1. YAG (Y$_3$Al$_5$O$_{12}$), Rh-for-Y substitution (Rh$_{\mathrm{Y}}$): HSE (remark: a charge may not be stable; a further charge may be stable) highest stable charge q 2 e